Calculations on PtCo3Al4 intermetallic (space group Im-3m) with DFT (PBEsol) yield an atomic volume of 12 Å^3/atom.

Calculations on C3H3BrN2O3 (space group P2_1/m) with MACE-MPA-0+D3(BJ) (machine-learned potential) (remark: without LO-TO splitting) yield a maximum zone-center phonon frequency (no LO-TO splitting) of 3070 cm-1.

With PET-OMat-S (machine-learned potential), we obtain for Sn3Ge7Si2 (space group Cm) an atomic volume of 26 Å^3/atom.

Calculations on lutetium palladium antimonide (LuPd2Sb) (space group Fm-3m) with sX-LDA yield a density of states within about 0.2 eV of the Fermi energy of 0.166 states/eV per atom and a Fermi velocity averaged over the Fermi surface of 7.150 10⁵ m/s.